{"formula": "chalcopyrite AgAlTe2", "case": "elements: Ag and Al", "xc": "HSE06", "energy of the cheapest swap of Ag and Al [eV]": 1.38}
{"formula": "TaRu5", "sg": "P-62m, no. 189", "xc": "LDA", "bulk modulus [GPa]": 332}
{"formula": "beta-MgMoO4", "sg": "C2/m, no. 12", "xc": "r²SCAN", "computed gap's slope with the logarithm of the volume [eV]": 0.94, "gap's slope with pressure [meV per GPa]": -10.2, "computed least direct gap's slope with the logarithm of the volume [eV]": 0.63}
{"formula": "ordered InSb0.5P0.5", "sg": "I-42d, no. 122", "xc": "RPBE", "remark": "relaxed again to a volume 8% larger than its try's", "adsorption energy of O by RPBE [eV]": 0.61, "adsorption energy of CO by RPBE [eV]": -0.04, "adsorption energy of O less that of CO by RPBE [eV]": 0.65}
{"formula": "RbAlI3", "sg": "P21/c, no. 14", "xc": "HSE06", "computed least direct gap [eV]": 4.03, "computed band gap with spin-orbit coupling [eV]": 3.79}
{"formula": "WRu3", "sg": "P63/mmc", "xc": "PET-MAD scaled to r²SCAN, in a cluster expansion on structures that the potential relaxed and DFT didn't", "disordering temperature by a learned potential's cluster expansion, scaled to DFT [K]": 1190, "temperature of full disorder by a learned potential's cluster expansion, scaled to DFT [K]": 1210, "share of antisites at 1000 K by a learned potential's cluster expansion, scaled to DFT [%]": 3.8, "ordering energy by a learned potential's cluster expansion, scaled to DFT [meV per atom]": 67}
{"formula": "double perovskite Sr2CaTeO6 (011) surface", "xc": "r²SCAN", "ionization energy [eV]": 3.75}
{"formula": "KVO3", "sg": "Pbcm, no. 57", "xc": "r²SCAN+rVV10", "bulk modulus [GPa]": 37, "expt.": "bulk modulus = 84.7 GPa (single crystal, linear P-V fit, diamond-anvil single-crystal XRD)"}
{"formula": "Hf15Ti16FeAl16", "sg": "P-3m1, no. 164", "xc": "r²SCAN", "energy of formation [eV/atom]": -0.33}
{"formula": "ThPdGa5 (100) surface", "sg": "P4/mmm, no. 123", "xc": "r²SCAN", "work function [eV]": 4.38}
{"formula": "Ag2ZnSiTe4 (102) surface", "sg": "I-4, no. 82", "xc": "r²SCAN", "surface energy [J/m2]": 0.34}
{"formula": "Y3Co3Cu", "sg": "Cmcm, no. 63", "xc": "r²SCAN", "largest atomic moment [μB]": 1.47, "magnetisation [T]": 0.00, "size of the spin polarisation at Fermi level [%]": 0.00, "lead of parallel spins over the best other order [meV per magnetic atom]": -45}